Calculated properties

Formula  Case  Method  Remark  Mo 3d5/2 binding energy (referenced to the Fermi level, calibrated to one measured line) [eV]  Mo 3d5/2 BE shift from the substrate signal [eV]
bare (110)-oriented molybdenum surface  surface Mo atom (bonded to 10 Mo, and to O of the adsorbate; 0.1 Å above the adsorbate-free surface's top heavy atom) beside reacted WOCl4 (split into Cl3OW (on Mo) and Cl (on Mo)), adsorbate coverage of 0.89 per nm²  RPBE ΔSCF on r²SCAN+rVV10 geometries  its lab check passed, but had no case like this; other products may be lower  227.92  0.03